DFT results

According to ωB97M-V/SMD//B3LYP-D4, the reaction of H$_3$PO$_4$ with SiF$_2$-O in the SiF$_2$O(SiH$_2$O)$_3$ ring (cluster model of SiO$_2$) in aqueous solution, breaking the Si-O bond (3 further explicit waters, etchant at 1 mol/L, an alternative to the lowest path found, associative path) (remark: this method missed its lab check) has an activation free energy at 25 °C (largest rise from the reactants or any earlier minimum) of 63.4 kJ mol⁻¹. At the PBE0-D3(BJ)/SMD//B3LYP-D4 level, the aqueous WO$_2$(OH)-OWO$_2$OH + Cl⁻ reaction (W–O cleavage, WO$_3$ cluster model) (3 further explicit waters, etchant at 1 mol/L, an alternative to the lowest path found, a path on which the metal first binds the new group) (remark: this method missed its lab check; the metal has fewer neighbors than in many solids, so may react far more easily than its film; the metal may hold too few waters; ωB97M-V's barriers on metals are below measured ones; forms with a further bridge, which can be much lower, were left out) shows an activation free energy at 25 °C (largest rise from the reactants or any earlier minimum) of 49.8 kJ mol⁻¹. At the ωB97M-V/SMD//B3LYP-D4 level, In-As bond breaking by HF(aq) in InAs modeled as an In(OH)$_2$(H$_2$O)-AsH$_2$ cluster (no further explicit waters, etchant at 1 mol/L, a second alternative to the lowest path found, a path on which the metal first binds the new group) (remark: this method missed its lab check; the metal has fewer neighbors than in many solids, so may react far more easily than its film; the metal may hold too few waters; ωB97M-V's barriers on metals are below measured ones) shows an activation free energy at 25 °C (largest rise from the reactants or any earlier minimum) of 123.9 kJ mol⁻¹. According to LC-ωPBE-D3(BJ)/SMD//B3LYP-D4, the aqueous cleavage of the Si-N bond of Si(NH2)F2-N(SiH3)2 (a cluster model of silicon nitride) by two HF (3 further explicit waters, etchant at 1 mol/L, its parts already together, associative path) (remark: this method missed its lab check; rough, as its top isn't a saddle; ωB97M-V's Si-N barriers are far below those from measured etch rates) has an activation free energy at 25 °C (largest rise from the reactants or any earlier minimum) of 39.7 kJ mol⁻¹ and a decadic logarithm of the Eyring–Polanyi rate per bond in s⁻¹ at 25 °C with the pre-formed etchant complex at 1 mol dm⁻³ of 5.8. According to ωB97M-V/C-PCM//B3LYP-D4, Si–N bond cleavage in the silicon nitride cluster model Si(NHSiH$_3$)$_2$(NH$_2$)-NHSiH$_3$ by HF with HCl in aqueous solution (3 further explicit waters, etchant at 1 mol/L, its parts already together, associative path) (remark: this method missed its lab check; ωB97M-V's Si-N barriers are far below those from measured etch rates) has an activation free energy at 25 °C (largest rise from the reactants or any earlier minimum) of 32.6 kJ mol⁻¹ and a decadic logarithm of the Eyring–Polanyi rate per bond in s⁻¹ at 25 °C with the pre-formed etchant complex at 1 mol dm⁻³ of 7.1. According to LC-ωPBE-D3(BJ)/SMD//B3LYP-D4, the wet-etch step in which aqueous OH⁻ cleaves the SiC or SiCO model cluster SiF$_3$-CH$_2$CH$_2$SiH$_3$ at the Si-C bond (3 further explicit waters, etchant at 1 mol/L, associative path) (remark: this method missed its lab check) has an activation free energy at 25 °C (largest rise from the reactants or any earlier minimum) of 143.1 kJ mol⁻¹ and a log10 of the Eyring rate constant per bond (s⁻¹) at 25 °C and 1 M etchant of -12.3. According to PBE0-D3(BJ)/SMD//B3LYP-D4, the aqueous cleavage of the Si-H bond of Si(OSiH3)2(SiH3)-H (a cluster model of silicon's native oxide) by F⁻ with NH4⁺ (3 further explicit waters, etchant at 1 mol/L, its parts already together, associative path) (remark: this method missed its lab check) has an activation free energy at 25 °C (largest rise from the reactants or any earlier minimum) of 58.0 kJ mol⁻¹ and a decadic logarithm of the Eyring–Polanyi rate per bond in s⁻¹ at 25 °C with the pre-formed etchant complex at 1 mol dm⁻³ of 2.6. According to r2SCAN-D4/SMD//B3LYP-D4, the aqueous Si–Ge oxidation reaction between H$_2$O$_2$ and the Si(GeH$_3$)(OH)$_2$–GeH$_3$ molecular cluster model of SiGe (1 further explicit water, etchant at 1 mol/L, an alternative to the lowest path found, one-step oxidation) (remark: this method missed its lab check; ωB97M-V's barriers for Ge and SiGe are far above those from measured etch rates) has an activation free energy at 25 °C (largest rise from the reactants or any earlier minimum) of 56.1 kJ mol⁻¹. At the LC-ωPBE-D3(BJ)/SMD//B3LYP-D4 level, the aqueous oxidation of the Si-Si bond of SiH(OH)-SiH2 in the ring SiH(OH)(SiH2)5 (a cluster model of amorphous silicon) by H2O2 (3 further explicit waters, etchant at 1 mol/L, multistep oxidation) (remark: this method missed its lab check) shows an activation free energy at 25 °C (largest rise from the reactants or any earlier minimum) of 106.1 kJ mol⁻¹ and a log10 of the Eyring rate constant per bond (s⁻¹) at 25 °C and 1 M etchant of -5.8. According to PBE0-D3(BJ)/SMD//B3LYP-D4, Sn–N bond breaking by OH⁻(aq) in the Sn(OH)$_3$-NHSn(OH)$_3$ cluster model of an oxidized Sn nitride surface (3 further explicit waters, etchant at 1 mol/L, hydrolysis) (remark: this method missed its lab check; the metal has fewer neighbors than in many solids, so may react far more easily than its film; the metal may hold too few waters; ωB97M-V's barriers on metals are below measured ones; forms with a further bridge, which can be much lower, were left out) has an activation free energy at 25 °C (largest rise from the reactants or any earlier minimum) of 61.2 kJ mol⁻¹ and a log10 of the Eyring rate constant per bond (s⁻¹) at 25 °C and 1 M etchant of 2.1. According to ωB97M-V/C-PCM//B3LYP-D4, the aqueous oxidation of the Ge-Si bond of GeH(SiH3)2-SiH3 (a cluster model of SiGe) by H2O2 with HF (3 further explicit waters, etchant at 1 mol/L, its parts already together, an alternative to the lowest path found, one-step oxidation) (remark: this method missed its lab check; ωB97M-V's barriers for Ge and SiGe are far above those from measured etch rates) has an activation free energy at 25 °C (largest rise from the reactants or any earlier minimum) of 142.9 kJ mol⁻¹. According to PBE0-D3(BJ)/SMD//B3LYP-D4, aqueous cleavage of the Si-O bond in Si(OH)$_3$-OH by H2O with help from HF (3 further explicit waters, etchant at 1 mol/L, an alternative to the lowest path found, associative path) (remark: this method missed its lab check) has an activation free energy at 25 °C (largest rise from the reactants or any earlier minimum) of 83.2 kJ mol⁻¹. At the ωB97M-V/C-PCM//B3LYP-D4 level, HF$_2$⁻ attack on a GeH$_2$(SiH$_3$)-SiH$_3$ cluster representing SiGe with Ge–Si bond rupture in aqueous medium (no further explicit waters, etchant at 1 mol/L, direct path with no adduct) (remark: this method missed its lab check; with so few waters the barrier may be far off; ωB97M-V's barriers for Ge and SiGe are far above those from measured etch rates) shows an activation free energy at 25 °C (largest rise from the reactants or any earlier minimum) of 142.7 kJ mol⁻¹ and a log10 of the Eyring rate constant per bond (s⁻¹) at 25 °C and 1 M etchant of -12.2. At the PBE0-D3(BJ)/SMD//B3LYP-D4 level, the reaction of H$_2$O$_2$ with SiF$_3$–OSiH$_3$ (model compound for SiO$_2$) in water that cleaves the Si–O linkage but not the reagent's O–O bond (3 further explicit waters, etchant at 1 mol/L, associative path) (remark: this method missed its lab check) shows an activation free energy at 25 °C (largest rise from the reactants or any earlier minimum) of 64.2 kJ mol⁻¹ and a log10 of the Eyring rate constant per bond (s⁻¹) at 25 °C and 1 M etchant of 1.6. According to LC-ωPBE-D3(BJ)/SMD//B3LYP-D4, the aqueous cleavage of the Si-C bond of Si(OH)2F-CH2SiH3 (a cluster model of SiC or SiCO) by water (helped by ethylenediamine) (3 further explicit waters, etchant at 1 mol/L, an alternative to the lowest path found, associative path) (remark: this method missed its lab check) has an activation free energy at 25 °C (largest rise from the reactants or any earlier minimum) of 127.0 kJ mol⁻¹. At the LC-ωPBE-D3(BJ)/SMD//B3LYP-D4 level, the wet-etch step in which HF and H$_3$O⁺ in water jointly break the Y-O bond of the Y$_2$O$_3$ cluster model Y(OH)F(H$_2$O)-OY(OH)$_2$(H$_2$O) (3 further explicit waters, etchant at 1 mol/L, its parts already together, a path on which the metal first binds the new group) (remark: this method missed its lab check; the metal has fewer neighbors than in many solids, so may react far more easily than its film; the metal may hold too few waters; ωB97M-V's barriers on metals are below measured ones; forms with a further bridge, which can be much lower, were left out) shows an activation free energy at 25 °C (largest rise from the reactants or any earlier minimum) of 41.2 kJ mol⁻¹ and a decadic logarithm of the Eyring–Polanyi rate per bond in s⁻¹ at 25 °C with the pre-formed etchant complex at 1 mol dm⁻³ of 5.6.